When Sc4HfTiIn6 (I4/mmm) is calculated with AM05+SOC, the average DOS within approximately ±0.4 eV of the Fermi level is 0.916 states/eV per atom and the largest local spin magnetic moment μ_spin is 0.000 μB.